Simulation summary

formula, space group, functional, remark, result, measured
Hf2SnGeO8, Immm, DFT (LDA), -, ρ_calc 8.247 g/cm^3; average nearest-neighbor distance 1.958 Å; lattice parameter along the a axis 6.204 Å; unit cell dimension b 6.604 Å; unit cell dimension c 6.647 Å; Ge–neighbour distance averaged over the 6 closest atoms 1.921 Å, -
Al3Ga2In3NP7, Cm, DFT (PBEsol), -, ρ_calc 4.004 g/cm^3; average nearest-neighbor distance 2.287 Å; lattice parameter along the a axis 25.58 Å; unit cell dimension b 3.863 Å; unit cell dimension c 6.698 Å; lattice parameter β (conventional cell) 94.37 °, -
carbon dioxide, P6222, DFT (PBE), -, ρ_calc 2.948 g/cm^3; average nearest-neighbor distance 1.398 Å; lattice parameter along the a axis 4.291 Å; unit cell dimension c 4.663 Å; C–neighbour distance averaged over the 4 closest atoms 1.398 Å, "CO2 (dry ice, Pa-3): density 1.563 g/cm³"
Ge3Mn8Ru4Si, P-43m, DFT (PBEsol), doubtful, ρ_calc 9.288 g/cm^3; average nearest-neighbor distance 2.497 Å; lattice parameter along the a axis 5.797 Å; Si–neighbour distance averaged over the 8 closest atoms 2.486 Å; Ge–neighbour distance averaged over the 8 closest atoms 2.518 Å, -